Calculated properties

| Crystal | System | Method | Remark | Result |
|---|---|---|---|---|
| amorphous 1:1:4 indium-gallium-zinc oxide | O atom (bonded to 4 Zn; 3.34 Å from the defect) at interstitial H (charge -1; as a hydroxyl; nearest metals Zn at 2.2 Å, Zn at 2.4 Å, Zn at 2.4 Å, Ga at 2.6 Å and In at 2.9 Å) | HSE06 on r²SCAN geometries | such values missed their lab check; a learned potential made the glass; it may ionize in a larger cell; metals trap two of the electrons, and in HSE06 such forms are almost never as stable as charge +1 | ¹⁷O quadrupolar coupling constant C_Q -1.30 MHz |
| cubic dysprosium oxide | Zn in an interstitial position (Zn$_\text{i}$) | r²SCAN | - | d$_{NN}$(Zn–O) at q = 0 1.95 Å; d$_{NN}$(Zn–O) at q = -1 2.05 Å; d$_{NN}$(Zn–O) at q = -2 2.07 Å |